Calculated properties

compound, system, theory, remark, harmonic frequency [cm-1], harmonic frequency with H replaced by D [cm-1]
Q³ α-cristobalite SiO₂(101) surface (4.9 SiOH nm⁻²), "band of the torsion of OH bonded to Hf (one mode per cell) at the reacting site before the step Hf-O-H* + Hf(NMe2)4 → Hf-O-Hf(NMe2)3* + HNMe2 (earlier: HfCl4 binds at O-H and loses Cl as HCl, then H2O replaces the grafted group's Cl with OH, releasing HCl (three times)), 1.6 nm² per periodic cell", r2SCAN+rVV10, "such values missed their lab check in r2SCAN+rVV10; less sure, as it couples to atoms that were held", 429, 328